Simulation summary

Compound & Symmetry & System & Functional & Remark & Length of the most stretched Nb–N bond at 0% mean linear strain [Å] & Length of the most stretched Nb–N bond at 0.8% mean linear strain [Å] & Length of the most stretched Nb–N bond at 2% mean linear strain [Å] & Length of the most stretched Nb–N bond at 4% mean linear strain [Å] & Length of the most stretched Nb–N bond at 6% mean linear strain [Å] & Length of the most stretched Nb–N bond at 8% mean linear strain [Å] \\
\hline
NbN (niobium nitride) & Fm$\bar{3}$m & equitriaxial tensile stress state & DFT-r2SCAN & in r2SCAN the structure is unstable, or nearly so, even before it's strained & 2.206 & 2.223 & 2.250 & 2.294 & 2.338 & 2.382 \\